Relaxed structures from a DFT study of an O vacancy near the interface of Al2O3 on cation-terminated In0.5Ga0.5As(001)

They can include metastable forms and reference structures, such as a clean host or a free molecule. Learned potentials proposed many of the starting structures, and made any amorphous part.

A reaction's end (Al58As48Ga28H4In28O97), relaxed in r2SCAN:
263
Lattice="11.849 0 0 0 11.7451 0 0.4268 0.5867 31.418" pbc="T T T"
In 6.544 5.629 0.025
In 0.472 0.117 0.059
Ga 9.113 3.137 0.104
O 7.886 10.596 0.129
Ga 2.675 3.311 0.243
In 11.444 6.615 0.275
In 6.148 0.071 0.455
Ga 8.99 9.283 0.85
Ga 2.927 9.182 0.864
As 4.4 4.745 1.52
As 7.666 1.817 1.663
As 10.276 4.719 1.664
As 7.554 7.473 1.75
As 1.696 1.671 1.83
As 1.566 7.476 1.832
As 10.564 10.786 1.888
As 4.444 10.641 2.012
In 0.072 3.229 3.123
In 5.945 3.278 3.081
Ga 9.041 0.375 3.229
Ga 3.127 6.093 3.191
Ga 8.906 6.083 3.247
In 6.023 8.973 3.285
In 0.103 9.124 3.32
Ga 3.028 0.359 3.399
As 1.712 4.647 4.637
As 7.659 10.551 4.629
As 4.484 1.81 4.723
As 10.332 1.851 4.717
As 7.544 4.639 4.697
As 4.357 7.604 4.734
As 10.319 7.582 4.68
As 1.708 10.557 4.797
In 6.06 0.256 6.137
In 0.119 6.138 6.122
Ga 8.982 9.086 6.134
In 11.912 0.324 6.165
Ga 3.063 3.232 6.16
Ga 8.946 3.239 6.188
In 6 6.148 6.171
Ga 3.052 9.092 6.232
As 7.614 1.74 7.648
As 1.696 1.769 7.629
As 4.406 4.689 7.646
As 10.347 4.698 7.622
As 1.675 7.611 7.649
As 7.606 7.641 7.618
As 4.443 10.57 7.644
As 10.33 10.559 7.614
Ga 3.058 0.295 9.088
Ga 8.984 0.272 9.1
In 6.013 3.221 9.105
In 11.938 3.225 9.104
Ga 3.05 6.151 9.101
Ga 8.986 6.175 9.072
In 6.014 9.089 9.119
In 11.915 9.093 9.094
As 7.619 4.72 10.55
As 1.667 10.575 10.542
As 10.355 1.734 10.573
As 4.411 1.762 10.572
As 1.675 4.716 10.57
As 4.422 7.592 10.577
As 10.344 7.604 10.575
As 7.623 10.552 10.574
In 6.05 0.317 12.022
Ga 3.041 3.249 12.011
Ga 8.999 3.255 11.99
Ga 3.011 9.07 11.967
Ga 8.965 9.055 12.026
In 11.947 0.275 12.075
In 6.039 6.157 12.085
In 11.947 6.163 12.082
As 4.396 10.534 13.361
As 1.666 1.834 13.494
As 7.656 1.819 13.467
As 4.412 4.675 13.513
As 10.366 4.657 13.533
As 1.67 7.673 13.546
As 10.317 10.503 13.49
As 7.654 7.608 13.575
Ga 3.086 0.296 14.772
Ga 9 0.307 14.887
In 5.994 9.171 14.89
In 6.012 3.196 14.983
Ga 9.028 6.083 15.045
Ga 3.032 6.154 14.952
In 11.921 3.226 15.099
In 11.82 9.03 15.055
As 1.615 10.717 16.228
As 4.504 1.519 16.348
As 7.449 10.81 16.303
As 4.523 7.602 16.385
As 10.379 1.582 16.497
As 7.697 4.561 16.515
As 1.703 4.741 16.504
As 10.357 7.495 16.66
H 4.396 4.96 16.861
H 4.938 4.463 16.996
Ga 2.902 9.055 17.41
Ga 8.749 9.172 17.496
Ga 3.029 2.928 17.646
In 6.474 6.467 17.809
In 0.424 0.485 18.039
Ga 8.907 2.831 18.005
O 1.584 7.936 18.183
In 6.084 0.433 18.301
In 0.353 6.222 18.299
O 7.395 8.207 18.401
O 1.605 2.127 18.603
O 7.873 1.517 18.924
O 4.249 3.384 19
H 9.681 3.724 19.013
O 2.832 10.005 19.095
O 8.771 10.206 19.123
O 4.313 0.72 19.586
Al 1.392 8.954 19.597
O 5.751 10.292 19.678
O 0.811 4.66 19.76
O 6.046 5.859 19.784
Al 7.244 9.335 19.775
O 11.544 9.339 19.831
Al 4.497 4.911 19.853
O 11.681 11.774 19.969
Al 1.176 2.974 20.088
Al 10.224 10.654 20.133
Al 4.052 10.802 20.144
O 11.755 6.944 20.448
Al 4.376 2.254 20.591
Al 8.04 1.476 20.75
O 11.485 2.523 20.813
O 6.29 2.175 20.889
Al 3.19 6.724 20.93
O 2.306 8.236 20.933
O 9.603 0.499 21.121
O 2.611 2.93 21.127
O 7.222 8.227 21.195
Al 0.496 5.53 21.252
Al 11.027 8.343 21.33
O 4.8 3.995 21.399
Al 6.218 6.731 21.368
O 9.619 9.537 21.399
O 8.586 3.1 21.494
Al 11.447 0.865 21.647
O 3.205 10.586 21.782
Al 10.314 3.294 21.942
Al 6.705 3.683 21.897
O 7.376 11.912 21.917
O 2.146 5.67 22.013
O 4.588 6.966 22.029
O 4.324 1.149 22.166
O 10.996 4.912 22.231
O 6.959 5.438 22.341
O 1.276 0.915 22.391
Al 2.199 9.197 22.446
Al 3.091 4.082 22.461
O 9.927 7.396 22.478
Al 8.522 8.553 22.495
O 0.379 9.037 22.508
Al 6.008 1.071 22.601
Al 9.005 11.492 22.81
Al 2.887 12.062 22.835
O 10.888 11.431 23.026
O 11.037 2.305 23.235
O 6.542 2.684 23.347
Al 10.32 6.03 23.49
O 1.632 3.744 23.627
O 4.185 4.763 23.701
O 2.9 8.101 23.659
O 8.576 9.957 23.667
Al 1.085 2.052 23.795
Al 3.832 6.571 23.797
O 7.622 7.677 23.825
Al 11.845 10.218 23.801
O 8.86 1.166 23.951
Al 7.329 5.968 24.023
O 1.83 10.346 24.051
O 8.992 5.16 24.228
O 2.829 1.285 24.357
O 11.788 6.361 24.444
O 6.199 12.195 24.373
Al 7.35 1.776 24.598
Al 1.214 5.105 24.744
O 5.284 6.795 24.77
Al 10.341 1.67 24.894
Al 8.193 8.929 25.094
Al 2.43 9.003 25.105
O 12.118 1.445 25.23
O 6.834 4.788 25.241
O 11.056 9.549 25.225
Al 5.064 4.698 25.252
O 2.661 5.931 25.274
O 6.375 9.535 25.394
O 9.496 7.555 25.547
Al 8.564 4.133 25.709
Al 11.435 7.768 25.704
O 10.262 3.347 25.779
Al 3.725 1.476 25.881
Al 5.412 8.155 25.91
Al 6.1 11.219 25.852
O 4.651 3.047 25.964
O 7.85 2.514 26.068
O 1.273 8.319 26.217
O 3.751 8.776 26.231
O 1.054 4.302 26.325
O 9.775 12.234 26.269
O 4.598 11.81 26.538
O 8.617 9.691 26.689
Al 10.313 10.498 26.689
Al 0.767 1.046 26.84
O 4.562 5.365 26.932
Al 2.645 5.106 27.031
O 2.421 1.494 27.121
Al 11.436 3.66 27.095
Al 9.401 6.647 27.055
O 11.165 6.568 27.054
O 6.595 7.471 27.095
O 12.125 11.17 27.06
O 6.971 12.041 27.204
O 8.756 5.032 27.254
Al 8.484 1.265 27.362
Al 2.621 8.098 27.604
Al 4.886 3.664 27.737
O 11.573 2.063 27.871
O 1.941 6.453 27.995
Al 7.651 8.832 28.033
Al 5.625 6.33 28.143
O 3.13 3.808 28.218
O 10.84 9.447 28.208
O 4.188 7.565 28.415
O 6.077 9.711 28.445
Al 5.436 12.102 28.351
O 4.94 2.09 28.466
O 8.84 2.657 28.536
O 6.302 4.608 28.483
Al 12.129 6.202 28.453
O 8.884 7.457 28.467
Al 12.227 10.415 28.621
Al 8.046 4.211 28.723
O 11.761 4.492 28.694
O 1.974 9.524 28.698
Al 3.105 1.954 28.756
O 9.25 12.04 28.817
O 3.73 11.901 29.144
Al 10.565 1.413 29.225
Al 5.212 8.569 29.438
Al 10.009 8.471 29.46
O 8.453 9.495 29.521
O 11.449 7.181 29.683
O 11.76 11.771 29.72
O 6.201 7.114 29.758
Al 3.039 10.475 29.767
Al 8.086 11.152 29.786
O 6.533 12.028 29.832
O 1.741 2.13 29.919
Al 0.654 3.533 30.022
O 8.35 4.745 30.438
O 10.908 2.673 30.575
O 4.196 9.386 30.592
H 4.148 3.255 30.695
O 1.503 4.649 31.071
O 10.474 8.817 31.181
O 2.151 10.785 31.253

A reaction's end (Al58As48Ga28H4In28O97), relaxed in r2SCAN:
263
Lattice="11.849 0 0 0 11.7451 0 0.4268 0.5867 31.418" pbc="T T T"
In 6.545 5.624 0.025
In 0.48 0.103 0.065
Ga 9.117 3.131 0.109
O 7.905 10.599 0.135
Ga 2.684 3.306 0.25
In 11.451 6.607 0.278
In 6.156 0.063 0.459
Ga 2.932 9.166 0.863
Ga 9 9.277 0.855
As 4.402 4.744 1.521
As 7.668 1.814 1.664
As 10.278 4.715 1.664
As 7.555 7.471 1.745
As 1.698 1.666 1.83
As 1.568 7.469 1.836
As 10.57 10.782 1.893
As 4.444 10.634 2.005
In 0.073 3.225 3.124
In 5.945 3.275 3.083
Ga 9.042 0.372 3.23
Ga 3.128 6.088 3.195
Ga 8.905 6.081 3.245
In 6.024 8.971 3.283
In 0.106 9.119 3.324
Ga 3.029 0.354 3.398
As 1.709 4.645 4.636
As 7.656 10.55 4.626
As 4.482 1.807 4.721
As 10.329 1.851 4.714
As 7.542 4.64 4.694
As 4.355 7.606 4.729
As 10.316 7.579 4.678
As 1.708 10.557 4.796
In 6.058 0.256 6.137
In 0.116 6.136 6.121
Ga 8.977 9.085 6.132
In 11.909 0.324 6.163
Ga 3.059 3.23 6.159
Ga 8.943 3.24 6.186
In 5.997 6.153 6.167
Ga 3.05 9.093 6.232
As 7.609 1.745 7.644
As 1.687 1.772 7.626
As 4.401 4.695 7.635
As 10.341 4.699 7.62
As 1.67 7.613 7.644
As 7.599 7.644 7.616
As 4.438 10.573 7.641
As 10.322 10.562 7.607
Ga 3.05 0.3 9.085
Ga 8.977 0.274 9.096
In 6.01 3.236 9.096
In 11.927 3.225 9.106
Ga 3.044 6.153 9.095
Ga 8.979 6.177 9.069
In 6.006 9.093 9.119
In 11.907 9.097 9.086
As 1.655 10.58 10.533
As 10.341 1.736 10.572
As 4.399 1.784 10.552
As 1.665 4.722 10.563
As 7.618 4.723 10.551
As 4.414 7.592 10.571
As 10.334 7.612 10.564
As 7.612 10.562 10.57
In 6.047 0.356 12
Ga 8.986 3.249 12.004
Ga 3.031 3.26 12.006
Ga 2.995 9.068 11.956
Ga 8.955 9.06 12.017
In 11.935 0.278 12.072
In 6.036 6.162 12.081
In 11.934 6.17 12.071
As 4.377 10.572 13.307
As 1.651 1.844 13.486
As 7.621 1.841 13.489
As 4.406 4.683 13.507
As 10.364 4.66 13.528
As 1.656 7.67 13.534
As 10.297 10.514 13.486
As 7.649 7.618 13.568
Ga 3.066 0.294 14.751
In 5.997 9.242 14.823
Ga 8.987 0.326 14.889
Ga 3.061 6.184 14.947
In 5.981 3.233 15.029
Ga 9.006 6.063 15.04
In 11.8 9.027 15.035
In 11.935 3.252 15.106
As 1.575 10.727 16.212
As 4.497 1.492 16.332
As 4.508 7.71 16.283
As 7.463 10.797 16.309
As 10.361 1.616 16.491
As 7.664 4.585 16.524
As 1.767 4.745 16.496
As 10.348 7.474 16.639
Ga 2.875 9.074 17.38
Ga 8.697 9.092 17.493
Ga 3.039 2.902 17.621
In 6.27 6.407 17.759
In 0.389 0.493 18.02
Ga 8.864 2.846 17.997
H 4.714 5.277 17.98
O 1.621 7.896 18.194
In 6.07 0.397 18.29
In 0.351 6.206 18.251
O 7.33 8.136 18.374
O 1.598 2.115 18.584
O 7.837 1.522 18.93
O 4.212 3.243 19.032
H 9.643 3.719 19.022
O 2.806 10.001 19.088
O 8.744 10.134 19.127
O 4.346 0.669 19.626
Al 4.724 4.815 19.63
Al 1.382 8.933 19.585
O 0.837 4.654 19.737
H 3.448 6.013 19.68
Al 7.21 9.263 19.748
O 5.721 10.215 19.673
O 11.535 9.325 19.809
O 6.101 5.93 19.874
O 11.656 11.762 19.955
Al 1.182 2.961 20.073
Al 10.202 10.634 20.113
Al 4.048 10.755 20.14
O 11.799 6.955 20.453
Al 4.351 2.228 20.595
Al 8.02 1.492 20.751
O 11.488 2.52 20.809
O 6.271 2.222 20.916
O 2.325 8.267 20.942
O 9.586 0.504 21.116
O 2.596 2.901 21.141
Al 3.181 6.787 21.09
Al 0.489 5.511 21.224
O 7.24 8.237 21.224
O 4.761 4.087 21.323
Al 11.035 8.343 21.325
Al 6.26 6.739 21.429
O 9.645 9.548 21.416
O 8.58 3.11 21.505
Al 11.441 0.851 21.626
O 3.216 10.595 21.797
Al 10.313 3.289 21.938
Al 6.711 3.711 21.92
O 7.359 11.943 21.926
O 2.163 5.634 21.961
O 4.609 6.954 22.05
O 4.314 1.192 22.192
O 10.993 4.912 22.217
O 1.265 0.904 22.392
Al 3.116 4.07 22.435
O 6.963 5.441 22.409
O 9.94 7.399 22.476
Al 8.542 8.57 22.502
O 0.382 9.055 22.497
Al 2.194 9.228 22.463
Al 5.999 1.099 22.616
Al 8.999 11.511 22.806
Al 2.886 12.079 22.83
O 10.882 11.447 23.031
O 11.04 2.323 23.242
O 6.524 2.712 23.372
Al 10.32 6.028 23.486
O 1.645 3.75 23.62
O 2.894 8.074 23.642
O 4.202 4.744 23.709
O 8.582 9.978 23.672
Al 1.075 2.059 23.786
O 7.651 7.693 23.838
Al 11.836 10.225 23.799
O 8.858 1.186 23.949
Al 3.851 6.554 23.872
Al 7.312 5.998 24.083
O 1.827 10.327 24.057
O 8.996 5.183 24.259
O 6.195 0.467 24.383
O 2.821 1.269 24.366
O 11.794 6.354 24.439
Al 7.351 1.789 24.607
Al 1.218 5.099 24.745
O 5.338 6.821 24.758
Al 10.345 1.673 24.894
Al 8.209 8.945 25.1
Al 2.427 8.981 25.099
O 12.123 1.448 25.23
Al 5.091 4.592 25.248
O 11.059 9.548 25.224
O 6.843 4.775 25.271
O 2.667 5.936 25.267
O 6.39 9.544 25.399
O 9.509 7.565 25.566
Al 8.581 4.133 25.721
Al 11.434 7.762 25.707
O 10.276 3.349 25.786
Al 3.72 1.434 25.887
Al 5.433 8.166 25.919
Al 6.11 11.224 25.855
O 4.671 2.987 25.974
O 7.864 2.514 26.078
O 1.275 8.306 26.217
O 3.756 8.756 26.213
O 1.074 4.293 26.324
O 9.781 12.233 26.265
O 4.6 11.779 26.548
O 8.625 9.698 26.698
Al 10.321 10.498 26.693
Al 0.769 1.04 26.838
O 4.574 5.328 26.901
Al 2.66 5.091 27.034
O 2.425 1.474 27.13
Al 11.452 3.656 27.099
Al 9.413 6.642 27.064
O 11.177 6.551 27.053
O 6.615 7.462 27.089
O 12.129 11.163 27.058
O 6.976 12.043 27.208
O 8.765 5.029 27.268
Al 8.493 1.261 27.366
Al 2.628 8.085 27.596
Al 4.896 3.639 27.748
O 11.581 2.058 27.872
O 1.953 6.44 27.991
Al 7.662 8.828 28.038
Al 5.639 6.311 28.124
O 3.143 3.793 28.217
O 10.849 9.44 28.208
O 4.202 7.544 28.39
O 6.078 9.695 28.438
Al 5.444 12.081 28.362
O 4.947 2.07 28.482
O 8.846 2.648 28.544
O 6.307 4.592 28.479
Al 12.141 6.194 28.456
O 8.895 7.455 28.474
Al 12.236 10.407 28.62
Al 8.053 4.202 28.73
O 11.778 4.484 28.696
O 1.983 9.51 28.688
Al 3.112 1.935 28.766
O 9.264 12.032 28.815
Al 10.577 1.408 29.228
O 3.738 11.882 29.151
Al 5.216 8.547 29.429
Al 10.019 8.468 29.465
O 8.459 9.491 29.526
O 6.207 7.095 29.746
O 11.462 7.178 29.683
O 11.772 11.763 29.719
Al 3.044 10.456 29.766
Al 8.105 11.15 29.794
O 6.545 12.008 29.836
O 1.748 2.12 29.922
Al 0.664 3.525 30.03
O 8.352 4.738 30.441
O 10.915 2.667 30.576
O 4.196 9.357 30.585
H 4.154 3.246 30.7
O 1.514 4.646 31.071
O 10.483 8.813 31.183
O 2.154 10.766 31.249

A reaction's end (Al58As48Ga28H2In28O97), relaxed in r2SCAN:
261
Lattice="11.849 0 0 0 11.7451 0 0.4268 0.5867 31.418" pbc="T T T"
In 6.544 5.627 0.023
In 0.472 0.117 0.056
Ga 9.114 3.136 0.103
O 7.888 10.595 0.126
Ga 2.674 3.309 0.241
In 11.445 6.611 0.273
In 6.149 0.069 0.452
Ga 8.99 9.28 0.846
Ga 2.928 9.18 0.862
As 4.399 4.743 1.518
As 7.666 1.815 1.661
As 10.276 4.717 1.664
As 7.553 7.471 1.748
As 1.695 1.669 1.829
As 1.566 7.475 1.83
As 10.564 10.784 1.886
As 4.445 10.639 2.011
In 0.07 3.226 3.124
In 5.943 3.274 3.081
Ga 9.04 0.371 3.228
Ga 3.125 6.089 3.19
Ga 8.904 6.08 3.247
In 6.022 8.969 3.286
In 0.101 9.121 3.318
Ga 3.026 0.355 3.398
As 1.71 4.644 4.638
As 7.657 10.547 4.63
As 4.481 1.806 4.723
As 10.329 1.846 4.717
As 7.541 4.636 4.697
As 4.356 7.6 4.735
As 10.317 7.579 4.68
As 1.706 10.554 4.797
In 6.056 0.253 6.137
In 0.116 6.133 6.122
Ga 8.979 9.082 6.136
In 11.909 0.318 6.167
Ga 3.06 3.227 6.162
Ga 8.942 3.235 6.188
In 5.996 6.144 6.175
Ga 3.048 9.088 6.232
As 7.611 1.735 7.649
As 1.69 1.765 7.633
As 4.403 4.682 7.649
As 10.342 4.694 7.622
As 1.671 7.606 7.65
As 7.602 7.638 7.621
As 4.44 10.566 7.643
As 10.326 10.554 7.618
Ga 3.054 0.288 9.089
Ga 8.979 0.267 9.104
In 6.009 3.213 9.11
In 11.928 3.218 9.108
Ga 3.044 6.145 9.102
Ga 8.983 6.17 9.073
In 6.01 9.087 9.122
In 11.911 9.087 9.098
As 1.663 10.57 10.545
As 4.409 1.749 10.575
As 10.346 1.729 10.581
As 1.665 4.711 10.571
As 7.62 4.712 10.552
As 4.417 7.587 10.576
As 10.339 7.599 10.58
As 7.617 10.55 10.582
In 6.049 0.314 12.04
Ga 3.032 3.237 12.002
Ga 8.988 3.245 12.007
Ga 3.006 9.062 11.97
Ga 8.961 9.052 12.03
In 11.94 0.268 12.078
In 6.04 6.154 12.077
In 11.938 6.156 12.091
As 4.395 10.517 13.371
As 1.661 1.828 13.493
As 7.63 1.834 13.494
As 10.361 4.648 13.549
As 4.405 4.669 13.494
As 1.667 7.665 13.55
As 10.309 10.502 13.497
As 7.65 7.6 13.577
Ga 3.082 0.287 14.766
Ga 8.991 0.312 14.89
Ga 3.039 6.135 14.939
In 5.987 9.146 14.907
In 5.968 3.215 15.013
In 11.937 3.228 15.112
Ga 9.005 6.068 15.052
In 11.814 9.021 15.057
As 1.616 10.708 16.224
As 4.495 1.508 16.349
As 7.449 10.796 16.302
As 4.505 7.556 16.388
As 10.381 1.585 16.497
As 7.653 4.555 16.531
As 1.736 4.753 16.503
As 10.351 7.476 16.657
Ga 2.904 9.046 17.408
Ga 8.742 9.149 17.494
Ga 3.062 2.96 17.628
In 6.432 6.445 17.816
In 0.443 0.498 18.031
Ga 8.9 2.832 18.001
O 1.582 7.94 18.186
In 6.092 0.429 18.291
In 0.359 6.224 18.296
O 7.372 8.192 18.388
O 1.626 2.149 18.58
O 7.88 1.51 18.919
O 4.291 3.426 18.958
H 9.674 3.735 19.001
O 2.835 10.011 19.089
O 8.77 10.184 19.122
O 4.324 0.733 19.578
Al 1.395 8.961 19.598
O 5.75 10.293 19.67
O 0.817 4.67 19.753
Al 4.508 4.931 19.85
O 6.06 5.868 19.802
Al 7.236 9.326 19.763
O 11.546 9.344 19.828
O 11.689 11.778 19.957
Al 1.187 2.983 20.071
Al 10.227 10.655 20.125
Al 4.055 10.812 20.136
O 11.764 6.954 20.449
Al 4.395 2.268 20.578
Al 8.048 1.48 20.744
O 11.498 2.529 20.803
O 6.302 2.185 20.881
Al 3.197 6.737 20.933
O 2.314 8.248 20.933
O 9.612 0.503 21.111
O 2.628 2.942 21.102
Al 0.503 5.537 21.248
O 7.228 8.234 21.194
Al 11.032 8.35 21.33
O 4.808 4.001 21.39
Al 6.227 6.741 21.379
O 9.629 9.551 21.406
O 8.598 3.105 21.486
Al 11.458 0.868 21.635
O 3.212 10.597 21.778
Al 10.326 3.298 21.933
Al 6.718 3.691 21.891
O 7.384 11.919 21.91
O 2.153 5.676 22.008
O 4.594 6.975 22.034
O 4.334 1.165 22.157
O 11.003 4.918 22.225
O 6.967 5.442 22.345
O 1.286 0.926 22.38
Al 2.206 9.208 22.447
Al 3.101 4.087 22.45
O 9.931 7.402 22.475
Al 8.528 8.561 22.493
O 0.386 9.043 22.506
Al 6.017 1.078 22.595
Al 9.016 11.493 22.801
Al 2.898 12.078 22.823
O 10.898 11.439 23.02
O 11.046 2.311 23.227
O 6.553 2.69 23.34
Al 10.325 6.034 23.485
O 1.64 3.747 23.616
O 4.192 4.767 23.695
O 2.905 8.107 23.657
O 8.581 9.964 23.667
Al 1.09 2.057 23.788
Al 3.836 6.575 23.798
O 7.627 7.682 23.822
Al 11.85 10.223 23.799
O 8.869 1.169 23.942
Al 7.337 5.973 24.026
O 1.833 10.35 24.051
O 9 5.165 24.227
O 2.836 1.29 24.35
O 6.205 0.455 24.366
O 11.794 6.363 24.439
Al 7.36 1.779 24.59
Al 1.22 5.107 24.735
O 5.289 6.799 24.77
Al 10.348 1.672 24.887
Al 8.197 8.934 25.092
Al 2.433 9.008 25.104
O 12.125 1.447 25.223
Al 5.07 4.699 25.247
O 6.84 4.791 25.241
O 11.059 9.551 25.221
O 2.666 5.935 25.268
O 6.378 9.539 25.392
O 9.5 7.558 25.545
Al 8.57 4.134 25.706
Al 11.439 7.77 25.7
O 10.269 3.348 25.773
Al 6.104 11.224 25.845
Al 3.729 1.479 25.875
Al 5.416 8.159 25.91
O 4.656 3.049 25.959
O 7.857 2.515 26.062
O 1.277 8.321 26.215
O 3.755 8.779 26.23
O 9.78 0.491 26.263
O 1.06 4.303 26.316
O 4.602 11.813 26.531
O 8.621 9.694 26.687
Al 10.317 10.5 26.686
Al 0.771 1.047 26.834
O 4.565 5.367 26.927
Al 2.65 5.107 27.026
O 11.17 6.569 27.049
O 2.425 1.496 27.115
Al 11.443 3.661 27.089
Al 9.406 6.648 27.051
O 6.599 7.474 27.092
O 12.129 11.171 27.056
O 6.975 12.044 27.2
O 8.762 5.033 27.251
Al 8.489 1.266 27.356
Al 2.625 8.099 27.601
Al 4.89 3.666 27.733
O 11.578 2.064 27.865
O 1.945 6.454 27.99
Al 7.655 8.834 28.03
Al 5.629 6.332 28.14
O 3.134 3.81 28.213
O 10.844 9.448 28.205
Al 5.44 12.104 28.347
Al 12.134 6.203 28.449
O 4.192 7.567 28.412
O 6.082 9.712 28.444
O 4.943 2.091 28.462
O 8.846 2.657 28.531
O 6.307 4.609 28.478
O 8.888 7.458 28.464
Al 12.231 10.416 28.618
Al 8.05 4.211 28.719
O 11.767 4.492 28.687
O 1.978 9.525 28.695
Al 3.108 1.956 28.752
O 9.253 12.04 28.812
O 3.734 11.902 29.139
Al 10.567 1.416 29.219
Al 5.216 8.569 29.436
Al 10.013 8.472 29.457
O 8.458 9.495 29.519
O 11.453 7.181 29.68
O 11.762 11.773 29.716
O 6.204 7.114 29.756
Al 3.043 10.477 29.764
Al 8.089 11.153 29.782
O 6.537 12.029 29.828
O 1.744 2.131 29.914
Al 0.657 3.533 30.018
O 8.351 4.743 30.435
O 10.91 2.674 30.57
O 4.199 9.387 30.59
H 4.148 3.252 30.693
O 1.504 4.65 31.068
O 10.475 8.814 31.179
O 2.155 10.786 31.249
